| Formula | Space group | Case | Method | Remark | Result |
|---|---|---|---|---|---|
| TiC | Fm-3m | P trapped at a vacancy of Ti | PBEsol on rescaled r2SCAN geometries | not checked against measurements; the lowest interstitial has a host atom off its site, which may take a high barrier to reach; in the undisturbed crystal it would dissolve less, bind to vacancies more strongly and perhaps move faster; the lone vacancy reconstructs, with host C displaced off the lattice sites | log₁₀(N_vac/N_host) for a trapped P fraction of 0.5 at T = 100 °C -66.0; log₁₀(N_vac/N_host) for a trapped P fraction of 0.5 at T = 400 °C -36.3; log₁₀(N_vac/N_host) for a trapped P fraction of 0.5 at T = 800 °C -22.5 |
| TiAlN2 | I41/amd | P trapped at a vacancy of N | PBEsol on rescaled r2SCAN geometries | not checked against measurements; the small cell strains the interstitial, raising its energy | log₁₀(N_vac/N_host) for a trapped P fraction of 0.5 at T = 100 °C -80.7; log₁₀(N_vac/N_host) for a trapped P fraction of 0.5 at T = 400 °C -44.6; log₁₀(N_vac/N_host) for a trapped P fraction of 0.5 at T = 800 °C -27.9 |
| NiSi | Pnma | P trapped at a vacancy of Si | RPBE on rescaled r2SCAN geometries | not checked against measurements; the lowest interstitial has a host atom off its site, which may take a high barrier to reach; in the undisturbed crystal it would dissolve less, bind to vacancies much more strongly and perhaps move faster | log₁₀(N_vac/N_host) for a trapped P fraction of 0.5 at T = 400 °C -28.7; log₁₀(N_vac/N_host) for a trapped P fraction of 0.5 at T = 800 °C -18.0 |
| CoSi2 | Fm-3m | P trapped at a vacancy of Co | r2SCAN+rVV10 on rescaled r2SCAN geometries | not checked against measurements | log₁₀(N_vac/N_host) for a trapped P fraction of 0.5 at T = 100 °C -24.6; log₁₀(N_vac/N_host) for a trapped P fraction of 0.5 at T = 400 °C -13.6; log₁₀(N_vac/N_host) for a trapped P fraction of 0.5 at T = 800 °C -8.5 |